Calculated properties

| formula | space group | case | theory | remark | result |
|---|---|---|---|---|---|
| AlB2-type MgB2 | P6/mmm | - | MGGAC | - | spectral reflectance at 589 nm 47.26 %; extinction coefficient at 589 nm 1.857; index of refraction at 193 nm 2.223; extinction coefficient at 193 nm 1.464 |
| trigonal In4Cu3Ni5 | P3m1 | same cell size and shape as Ni5Ag3In4 | GGA-PBEsol | - | density of states within about 0.4 eV of the Fermi energy 0.647 states/eV per atom |
| hexagonal Zr4GeCdC2 | P-6m2 | - | PET-MAD-S 1.6 (machine-learned potential) | - | formation energy per atom -0.81 eV atom⁻¹ |
| orthorhombic MnMg3O4 | Cmmm | - | HSE | - | calculated band gap 3.87 eV |
| C18H10Te2 | P21/c | - | vdW-DF3-opt2 | - | directionally averaged hole effective mass (harmonic mean) 2.050 m_0 |
| monoclinic Al5CrTi6 | P2/m | - | GGA-PBEsol | - | formation energy per atom -0.32 eV atom⁻¹ |
| monoclinic FeAgI4 | C2 | - | HSE | - | largest local magnetic moment (spin contribution) 3.805 μB |
| monoclinic Sc3AsS3 | P21/m | - | HSE | - | cell volume per atom 20.5 Å³/atom |
| UIrGa5 | P4/mmm | +1.5% uniaxial strain along [100] | HSE12+SOC | - | calculated band gap 0.00 eV |
| In8As7Sb | I-42m | - | r2SCAN+rVV10 | doubtful: it includes the strain energy of another functional's geometry | formation energy per atom -0.33 eV atom⁻¹ |
| cubic ZnNaRb2F6 | Fm-3m | - | GGA-PBEsol | - | K0 43 GPa |
| Sr4OSe3 | P4/mmm | - | CAM-B3LYP | - | calculated minimum vertical band gap 5.493 eV |
| Ca3MgZn2N2Bi2 | Pm | - | r²SCAN | - | ⟨d⟩ from the Bi site to its 2 NNs 2.635 angstrom |
| tetragonal NiPtFe3Mn3 | P4mm | - | WC | - | calculated band gap 0.00 eV |
| trigonal Cd2MgTe3 | P3m1 | - | WC | - | directionally averaged hole effective mass (harmonic mean) 0.215 m_0 |
| Rh4CuAl5 | P4/mmm | -2.4% biaxial strain in the (001) plane | HSEsol | doubtful | density of states within about 0.2 eV of the Fermi energy 0.153 states/eV per atom |